Y2Os3Ir(01-12) (R-3m, #166)
functional: r2SCAN
surface energy: 2.3 J/m²